Computed values

Crystal & Space group & System & Functional & Remark & Closest lanthanum–nitrogen distance, charge state -3 [Å] & Distance of the La atom from the lattice site, charge -3 [Å] \\
\hline
Al3N4Y & Cm & point defect La_Al, chemically ordered alloy, 2a site, 4 N neighbors, mean bond length 1.96 Å & DD-RSH-CAM & this charge state isn't settled & 2.32 & 0.18 \\